First-principles data

1. amorphous 1:2:1 indium-gallium-zinc oxide, H atom (of a hydroxyl; nearest O at 0.972 and 2.36 Å; its O has In at 2.17 Å (which has 6 O), In at 2.21 Å (6 O), In at 2.63 Å (5 O)) at an O vacancy with two H 2.2 and 4.7 Å away (charge +2; as one H on metal and a hydroxyl; the missing O was bonded to 2 In, 1 Ga and 1 Zn; the metals nearest to the vacant site are Zn at 2.0 Å, Ga at 2.1 Å, In at 2.5 Å, In at 2.9 Å and Ga at 3.2 Å): HSE06 on r2SCAN geometries (remark: such values missed their lab check, which had only other elements; a learned potential made the glass) ²H QCC (C_Q) 0.284 MHz, quadrupole asymmetry parameter η 0.02
2. amorphous Ga-Zn-O with Ga:Zn = 1:2, H atom (neighbours Zn at 1.53 Å (which has 3 O); nearest O at 2.81 and 2.86 Å) at an O vacancy holding two H (charge 0; as two H on metals; the missing O was bonded to 1 Ga and 3 Zn; nearest metals Ga at 1.8 Å, Zn at 2.1 Å, Zn at 2.2 Å, Zn at 3.1 Å and Zn at 3.2 Å): HSE06 on r2SCAN geometries (remark: such values missed their lab check, which had only other elements; a learned potential made the glass; includes a lasting rearrangement of the glass) ²H QCC (C_Q) 0.072 MHz, quadrupole asymmetry parameter η 0.04
3. amorphous 3:2:1 indium-gallium-zinc oxide, H atom (of a hydroxyl; nearest O at 0.982 and 1.95 Å; its O has In at 2.11 Å (which has 5 O), Ga at 2.15 Å (5 O), In at 2.33 Å (6 O)) at interstitial H (charge -1; as a hydroxyl; nearest metals Ga at 2.4 Å, Ga at 2.5 Å, In at 2.6 Å, In at 2.9 Å and Ga at 3.3 Å): LAK on r2SCAN geometries (remark: such values missed their lab check, which had only other elements; a learned potential made the glass; metals trap two of the electrons, and in HSE06 such forms are almost never as stable as charge +1) ²H QCC (C_Q) 0.240 MHz, quadrupole asymmetry parameter η 0.03
4. amorphous In-Ga-Zn oxide (In:Ga:Zn = 2:1:2), H atom (of a hydroxyl; nearest O at 0.989 and 1.64 Å; its O has Zn at 2.04 Å (which has 5 O), Zn at 2.08 Å (4 O), In at 2.26 Å (5 O)) at interstitial H (charge -1; as a hydroxyl; nearest metals Zn at 2.4 Å, Zn at 2.5 Å, In at 2.7 Å, In at 2.9 Å and In at 3.0 Å): DFT (r2SCAN) (remark: such values missed their lab check, which had only other elements; a learned potential made the glass; it may ionize in a larger cell; metals trap two of the electrons, and in HSE06 such forms are almost never as stable as charge +1; includes a lasting rearrangement of the glass) ²H QCC (C_Q) 0.218 MHz, quadrupole asymmetry parameter η 0.04